| compound | space group | theory | remark | result |
|---|---|---|---|---|
| tetragonal Tm4GeSe3 | I4/mmm | r2SCAN+rVV10 | - | elongation ratio of the Wulff shape 1.04; flatness of the equilibrium crystal shape 1; average surface energy γ_avg of the Wulff particle 0.88 J m-2; nanoparticle formation energy (size 5 nm) -1.669 eV atom⁻¹; sphericity of the equilibrium crystal shape 0.82; proportion of the equilibrium crystal habit covered by {001} faces 30.8 % |
| orthorhombic La2Ni2Zn | Immm | r2SCAN+rVV10 | - | elongation ratio of the Wulff shape 1.11; flatness of the equilibrium crystal shape 1.052; proportion of the equilibrium particle surface occupied by the dominant facet type 25 %; average surface energy γ_avg of the Wulff particle 1.12 J m-2; nanoparticle formation energy (size 5 nm) -0.138 eV atom⁻¹; sphericity of the equilibrium crystal shape 0.96 |
| orthorhombic Ta3NbC4 | Cmmm | r²SCAN | - | elongation ratio of the Wulff shape 1; flatness of the equilibrium crystal shape 1.04; average surface energy γ_avg of the Wulff particle 1.649 J m-2; nanoparticle formation energy (size 5 nm) -0.507 eV atom⁻¹; sphericity of the equilibrium crystal shape 0.81 |
| tetragonal Y4NS3 | I4/mmm | r²SCAN | - | elongation ratio of the Wulff shape 1.07; flatness of the equilibrium crystal shape 1; proportion of the equilibrium particle surface occupied by the dominant facet type 63 %; average surface energy γ_avg of the Wulff particle 0.69 J m-2; nanoparticle formation energy (size 5 nm) -1.965 eV atom⁻¹; sphericity of the equilibrium crystal shape 0.82 |
| orthorhombic SrSbO2Cl | Cmcm | r2SCAN+rVV10 | - | elongation ratio of the Wulff shape 1.24; flatness of the equilibrium crystal shape 1.467; proportion of the equilibrium particle surface occupied by the dominant facet type 46 %; average surface energy γ_avg of the Wulff particle 0.64 J m-2; nanoparticle formation energy (size 5 nm) -2.285 eV atom⁻¹; sphericity of the equilibrium crystal shape 0.87 |
| hexagonal AlHf4N3 | P63/mmc | r²SCAN | - | elongation ratio of the Wulff shape 1.21; flatness of the equilibrium crystal shape 1; proportion of the equilibrium particle surface occupied by the dominant facet type 51 %; average surface energy γ_avg of the Wulff particle 2.03 J m-2; nanoparticle formation energy (size 5 nm) -1.320 eV atom⁻¹; sphericity of the equilibrium crystal shape 0.94 |
| Cu5Au4Al | P-1 | r2SCAN+rVV10 | - | elongation ratio of the Wulff shape 1.03; flatness of the equilibrium crystal shape 1.01; proportion of the equilibrium particle surface occupied by the dominant facet type 17 %; average surface energy γ_avg of the Wulff particle 1.51 J m-2; nanoparticle formation energy (size 5 nm) 0.050 eV atom⁻¹; sphericity of the equilibrium crystal shape 0.94 |
| PbSn3Te4 | Pm-3m | r2SCAN+rVV10 | - | elongation ratio of the Wulff shape 1; flatness of the equilibrium crystal shape 1; average surface energy γ_avg of the Wulff particle 0.373 J m-2; nanoparticle formation energy (size 5 nm) -0.235 eV atom⁻¹; sphericity of the equilibrium crystal shape 0.95 |
| tetragonal CuMg2GaS4 | I-42m | r2SCAN+rVV10 | - | elongation ratio of the Wulff shape 1.09; flatness of the equilibrium crystal shape 1; proportion of the equilibrium particle surface occupied by the dominant facet type 51 %; average surface energy γ_avg of the Wulff particle 0.762 J m-2; nanoparticle formation energy (size 5 nm) -1.026 eV atom⁻¹; sphericity of the equilibrium crystal shape 0.93 |
| orthorhombic Rb2As3 | Fmmm | r2SCAN+rVV10 | - | elongation ratio of the Wulff shape 1.215; flatness of the equilibrium crystal shape 1.12; average surface energy γ_avg of the Wulff particle 0.24 J m-2; nanoparticle formation energy (size 5 nm) -0.468 eV atom⁻¹; sphericity of the equilibrium crystal shape 0.86 |
| orthorhombic Sr7In3O2 | Cmmm | r²SCAN | - | elongation ratio of the Wulff shape 1.04; flatness of the equilibrium crystal shape 1.08; proportion of the equilibrium particle surface occupied by the dominant facet type 22 %; average surface energy γ_avg of the Wulff particle 0.64 J m-2; nanoparticle formation energy (size 5 nm) -1.162 eV atom⁻¹; sphericity of the equilibrium crystal shape 0.94 |
| orthorhombic LaPd2Ge | Pnma | r²SCAN | - | elongation ratio of the Wulff shape 1.04; flatness of the equilibrium crystal shape 1.11; proportion of the equilibrium particle surface occupied by the dominant facet type 25 %; average surface energy γ_avg of the Wulff particle 1.083 J m-2; nanoparticle formation energy (size 5 nm) -0.744 eV atom⁻¹; sphericity of the equilibrium crystal shape 0.95 |
| tetragonal NdMnO4 | I41/amd | r²SCAN | - | elongation ratio of the Wulff shape 2.14; flatness of the equilibrium crystal shape 1; proportion of the equilibrium particle surface occupied by the dominant facet type 73 %; average surface energy γ_avg of the Wulff particle 0.72 J m-2; nanoparticle formation energy (size 5 nm) -2.501 eV atom⁻¹; sphericity of the equilibrium crystal shape 0.806 |
| orthorhombic YSc2Si4 | Immm | r²SCAN | - | elongation ratio of the Wulff shape 1.01; flatness of the equilibrium crystal shape 1.13; average surface energy γ_avg of the Wulff particle 1.16 J m-2; nanoparticle formation energy (size 5 nm) -0.599 eV atom⁻¹; sphericity of the equilibrium crystal shape 0.93 |
| Pr7P5Te | Cmcm | r²SCAN | - | elongation ratio of the Wulff shape 1.05; flatness of the equilibrium crystal shape 1.02; proportion of the equilibrium particle surface occupied by the dominant facet type 54 %; average surface energy γ_avg of the Wulff particle 0.75 J m-2; nanoparticle formation energy (size 5 nm) -1.466 eV atom⁻¹; sphericity of the equilibrium crystal shape 0.85 |
| tetragonal MgZrBi | P4/nmm | r²SCAN | - | elongation ratio of the Wulff shape 1; flatness of the equilibrium crystal shape 2.076; proportion of the equilibrium particle surface occupied by the dominant facet type 49 %; average surface energy γ_avg of the Wulff particle 0.78 J m-2; nanoparticle formation energy (size 5 nm) -0.270 eV atom⁻¹; sphericity of the equilibrium crystal shape 0.83 |
| hexagonal AlZr3N2 | P63/mmc | r²SCAN | - | elongation ratio of the Wulff shape 1.32; flatness of the equilibrium crystal shape 1; proportion of the equilibrium particle surface occupied by the dominant facet type 47 %; average surface energy γ_avg of the Wulff particle 1.83 J m-2; nanoparticle formation energy (size 5 nm) -1.225 eV atom⁻¹; sphericity of the equilibrium crystal shape 0.93 |
| tetragonal Y4AsSe3 | I4/mmm | r²SCAN | - | elongation ratio of the Wulff shape 1; flatness of the equilibrium crystal shape 1.04; average surface energy γ_avg of the Wulff particle 0.62 J m-2; nanoparticle formation energy (size 5 nm) -1.863 eV atom⁻¹; sphericity of the equilibrium crystal shape 0.81; proportion of the equilibrium crystal habit covered by {001} faces 34.1 % |
| monoclinic In3Se2S2 | C2/m | r2SCAN+rVV10 | - | elongation ratio of the Wulff shape 1.23; flatness of the equilibrium crystal shape 1.257; proportion of the equilibrium particle surface occupied by the dominant facet type 16 %; average surface energy γ_avg of the Wulff particle 0.41 J m-2; nanoparticle formation energy (size 5 nm) -0.607 eV atom⁻¹; sphericity of the equilibrium crystal shape 0.93 |
| Li4MgSb2 | R-3m | r2SCAN+rVV10 | with most of the surface rearranged | elongation ratio of the Wulff shape 1; flatness of the equilibrium crystal shape 1.044; proportion of the equilibrium particle surface occupied by the dominant facet type 71 %; average surface energy γ_avg of the Wulff particle 0.45 J m-2; nanoparticle formation energy (size 5 nm) -0.588 eV atom⁻¹; sphericity of the equilibrium crystal shape 0.85 |
| monoclinic InZr2S4 | P2/m | r2SCAN+rVV10 | - | elongation ratio of the Wulff shape 1; flatness of the equilibrium crystal shape 3.274; proportion of the equilibrium particle surface occupied by the dominant facet type 59 %; average surface energy γ_avg of the Wulff particle 0.33 J m-2; nanoparticle formation energy (size 5 nm) -1.423 eV atom⁻¹; sphericity of the equilibrium crystal shape 0.71 |
| Mn2ZrSe6 | P-3m1 | r2SCAN+rVV10 | - | elongation ratio of the Wulff shape 1; flatness of the equilibrium crystal shape 3.45; proportion of the equilibrium particle surface occupied by the dominant facet type 51 %; average surface energy γ_avg of the Wulff particle 0.37 J m-2; nanoparticle formation energy (size 5 nm) -0.876 eV atom⁻¹; sphericity of the equilibrium crystal shape 0.73 |
| CaZn5 | P6/mmm | r2SCAN+rVV10 | - | elongation ratio of the Wulff shape 1.14; flatness of the equilibrium crystal shape 1; proportion of the equilibrium particle surface occupied by the dominant facet type 39 %; average surface energy γ_avg of the Wulff particle 1.25 J m-2; nanoparticle formation energy (size 5 nm) -0.098 eV atom⁻¹; sphericity of the equilibrium crystal shape 0.97 |
| GdCo2 | Fd-3m | r²SCAN | - | elongation ratio of the Wulff shape 1; flatness of the equilibrium crystal shape 1; proportion of the equilibrium particle surface occupied by the dominant facet type 41 %; average surface energy γ_avg of the Wulff particle 1.408 J m-2; nanoparticle formation energy (size 5 nm) 0.087 eV atom⁻¹; sphericity of the equilibrium crystal shape 0.97 |